DFT results

We ran r2SCAN+rVV10, calibrated on BaSn₂O₄H₂ in P2₁/m, #11 (element: Sn) and found that its IS (119Sn) is 2.26 mm/s. When ScCoSn in P42/mmc (element: Sn) is calculated with r2SCAN, calibrated, the IS (119Sn) is 1.74 mm/s.